{"formula": "Ta4WC2N3", "sg": "#156", "xc": "SevenNet-0 (machine-learned potential)", "atomic volume [Å^3/atom]": 11.1}
{"formula": "Rb4RuO4", "sg": "C2/m", "xc": "r²SCAN+rVV10", "atomic volume [Å^3/atom]": 20.6}
{"formula": "AgMn2GaTe4", "sg": "I-42m", "xc": "HSE06", "remark": "not the ground state", "atomic volume [Å^3/atom]": 31.8}
{"formula": "In2Al5As4Sb3", "sg": "#160", "xc": "PET-OMat-S (machine-learned potential)", "atomic volume [Å^3/atom]": 27.9}